According to r2SCAN on HSE06 geometries, a mercury dopant on an indium site in bixbyite In2O3 [Ia-3, no. 206] (charge 0, spin 1/2, on the In site with 6 O at a mean 2.19 Å, about C2 symmetry, nucleus: In with 6 O at 2.16 to 2.19 Å, 2.19 Å from the atom with the most spin, mean of 2 alike) has a ¹¹⁵In nuclear quadrupole coupling constant of 149 MHz and a spin density integrated over the atom's Voronoi cell of 0.000 electrons.